crystal & symmetry & method & result \\
\hline
Rh4La2GeAs3 & P-4m2 & DFT (r2SCAN) & partial DOS of La 5d states at EF per eV and La atom 0.66; partial DOS of La 4f states at EF per eV and La atom 0.095; partial DOS of Rh 4d states at EF per eV and Rh atom 0.62; partial DOS of Ge 4s states at EF per eV and Ge atom 0.076; partial DOS of Ge 4p states at EF per eV and Ge atom 0.33; partial DOS of As 4s states at EF per eV and As atom 0.035 \\
V2Te3Se & Pm & r2SCAN+rVV10 & average QTAIM atomic volume of V 11.0 Å^3; average QTAIM atomic volume of Te 32.4 Å^3; average QTAIM atomic volume of Se 27.4 Å^3 \\
W3P & I-42m & DFT (r2SCAN) & CIE L* 81; CIELAB a* 3; CIELAB b* 1; CIELAB chroma C* 3 \\
ScZrPd & P4mm & DFT (r2SCAN) & maximum ρλ over the transport axes 15.5 ×10⁻¹⁶ Ω m²; transport spin polarization 1 % \\
RuSrF6 & P-1 & hybrid DFT (HSE06) & calculated lowest direct bandgap 2.61 eV \\
Ba4Pd3Ga & Pmm2 & DFT (r2SCAN) & principal EFG component Vzz at the Ga site 6.97 ×10²¹ V/m²; asymmetry parameter η of the Ga EFG tensor 0.23; abs(CQ) for Ga 28.8 MHz; highest-frequency Ga NQR line 14.5 MHz \\
SrPd2S4 & P21/m & DFT (r2SCAN) & C11 80.6 GPa; C12 46.5 GPa; C13 47.9 GPa; C22 95.9 GPa; C23 36.8 GPa; C33 71.6 GPa \\
BiNi2Te & Pbcm & DFT (r2SCAN) & g(EF) 0.57 per eV per atom \\